Calculated properties

| Compound | Space group | System | Functional | Average nearest-neighbor distance ⟨d_NN⟩ [Å] | Slab thickness between the outermost nuclei [Å] | Smallest interatomic separation [Å] |
|---|---|---|---|---|---|---|
| Ti₃Co₂Ga₃(101̄0) surface | No. 189 | 5.7 Å thick film | DFT-r2SCAN | 2.420 | 4.436 | 2.351 |
| Mo₆Ag(010) surface | No. 69 | 11.0 Å thick film | DFT-r2SCAN | 2.640 | 9.137 | 2.526 |